Computed values

compound; space group; case; theory; remark; defect formation energy with EF halfway between the VBM and CBM [eV]
ordered Sn0.25Ge0.75O2; Immm, orthorhombic; substitutional antimony on the tin site, under the most favorable growth conditions for the defect; r²SCAN with HSE06 band edges; further charges may be stable; -1.08
zircon-type ScVO4; I41/amd; interstitial Sc, in the growth that favours it most; r²SCAN with HSE06 band edges; further charges may be stable; 0.74